DFT results

| Crystal | Symmetry | Theory | Volume per atom [Å^3/atom] |
|---|---|---|---|
| Ag2HgGeSe2Te2 | C2, #5 | PBEsol | 29 |